First-principles data

Compound & Symmetry & Case & Method & Result \\
\hline
Cs$_3$Rb$_3$TeSe$_5$ & P31m, trigonal & superlattice period 1 + 1 & mBJ & median optical transition energy 7.136 eV \\
K2Au4AsP & Pc & 2 + 2 superlattice & DFT (r2SCAN) & electron effective mass 0.29 m₀ \\
Sc4Os3Ru3Co2 & R-3m & 1 + 1 superlattice & MACE-MPA-0 (machine-learned potential) & incompressibility 199 GPa \\
K$_2$BrCl & P4/nmm, tetragonal & superlattice period 2 + 2 & DFT (PBEsol) & total (electronic + ionic) dielectric constant 5.6 \\